compound, symmetry, case, functional, Se Bader charge q (ground state) [e], defect-induced change in the Bader charge on selenium [e]
zinc-blende ZnSe, F-43m, "Al on Zn's site next to a vacancy of Zn, charge -1, atom: Se with 1 Al at 2.35 Å and 2 Zn at 2.44 Å, 2.4 Å from the defect", r2SCAN, -1.04, -0.24